DFT results

A surface O atom (bonded to H and 3 Cu; 0.1 Å below the adsorbate-free surface's top heavy atom) beside reacted HF (split into F (on Cu) and H (on O)) on pristine Cu2O (111) facet (at a coverage of 0.81/nm²) was studied in HSE06 ΔSCF on r²SCAN+rVV10 geometries (remark: its lab check passed, but had no case like this; another termination may be more stable; the surface is metastable, as it has a lower form; includes a rearrangement of the slab; other products may be lower), where its O 1s BE (vs. E_vac of the adsorbate-free surface, one-point calibration to experiment) equals 537.90 eV and its O 1s CLS relative to the substrate component equals 2.23 eV.